According to r2SCAN meta-GGA, Hf3 O8 Si1 (Immm) (biaxially strained by -0.75% in the (100) plane) has a hole effective mass mh* harmonically averaged over directions of 1.682 m_e, an E_strain of 1.864 meV atom⁻¹ and an average in-plane stress (tensile positive) of -3.284 GPa.

At the r2SCAN meta-GGA level, HfSi3O8 (C2/m) (remark: doubtful: it includes the strain energy of another functional's geometry) shows a formation energy of -3.02 eV/atom.